DFT results

[RPBE at r²SCAN's lattice] hexagonal lanthanum sesquioxide, Si(La)–H(i) complex, charge state 0, Cs symmetry: average distance between the defect H and its 3 neighbouring La atoms in a supercell of 70 lattice sites sampled at a single k-point = 2.490 Å, average distance between the defect Si and its 4 neighbouring O atoms in a supercell of 70 lattice sites sampled at a single k-point = 1.666 Å